Computed values

reaction Ru(CH3)Cp(CO)2* → Ru(cyclo[CCHCHCHCH])(CH3)(CO)2* + H* on Ru(0001) precovered with 1.9 (Cp) per nm², A = 1.59 nm² / optB88-vdW//rev-vdW-DF2 (remark: the same calculation in rev-vdW-DF2 missed its lab check on clean surfaces' barriers) / forward barrier E$_{a}$,fwd, referenced to the adsorbed reactant 0.44 eV / apparent activation barrier, referenced to the gas-phase reactant -2.30 eV
reaction Ir(C2H4)2(acac)* → Ir(C2H4)2* + acac* on Ir(211) precovered with 1.6 acac per nm², 1.82 nm² cell, acac: acetylacetonate / rev-vdW-DF2 (remark: this method missed its lab check on clean surfaces' barriers; the layer has a lower arrangement that the search missed; the layer rearranges into a higher form than its reference, and a lower one may exist; the search may have missed a lower arrangement of the layer; DFT didn't follow the whole path) / forward barrier E$_{a}$,fwd, referenced to the adsorbed reactant 0.26 eV / apparent activation barrier, referenced to the gas-phase reactant -2.06 eV / transition-state destabilisation relative to the clean surface, both energies referenced to the gas (positive = less stable) 1.10 eV